Compound; Case; Theory; Remark; Mean initial-state Zn 1s binding-energy shift (of the 27 bonded to 4 O, relative to the mean of all) [eV]; Mean initial-state Zn 1s binding-energy shift (of the 8 bonded to 5 O, relative to the mean of all) [eV]
amorphous Ga-Zn mixed oxide with a molar Ga-to-Zn ratio of 1:1; 36 Zn atoms, defect-free, quenched sample 4; DFT (r2SCAN); "not checked against measurements; a learned potential made the glass"; 0.05; -0.09